DFT results

When a Si atom (bonded to 4 Br) of intact adsorbed SiBr4 on Rh(111) (clean surface) (adsorbed at a surface density of 1.01 × 10¹⁴ per cm²) is calculated with r2SCAN+rVV10 (remark: at best metastable, as a reacted form is lower), the smallest bond length d(Si–Br) is 2.20 Å, the Si-Br bond length (max) is 2.24 Å and the Δz above the uppermost heavy atom of the adsorbate-free surface is 3.5 Å.